DFT results

Crystal, Symmetry, System, Functional, Remark, Calculated energy band gap [eV]
IrLaPd, "Imma, #74", -, hybrid DFT (HSE06), -, 0.0
SeTe2, "P63mc, #186", relaxed from Cmc2_1, B3LYP, -, 1.3
Nb7Ta, "Immm, #71", -, hybrid DFT (HSE06), -, 0.0
CsErS2, "P63/mmc, #194", -, HISS, not the ground state, 0.0